First-principles data

With r2SCAN, we obtain for Y3Zn2In4 in C2/m an interband ε_2 at 0.5 eV of 45, an interband ε_2 at 0.75 eV of 25, an interband ε_2 at 1 eV of 20, an interband ε_2 at 1.25 eV of 21, an interband ε_2 at 1.5 eV of 22 and an interband ε_2 at 2 eV of 18.